Task: estimate the r2SCAN+rVV10 result for SrPbI₄ [P2/c].
Answer: static dielectric constant 12.0

Task: estimate the r2SCAN result for NaLaO₂ [P4/nmm].
Answer: static dielectric constant 7.9

Q: What does r2SCAN give for Sr₂NF [I4₁/amd]?
A: The static dielectric constant is 19.6.

Q: What does r2SCAN give for Ba₂CaF₆ [Immm]?
A: The static dielectric constant is 8.9.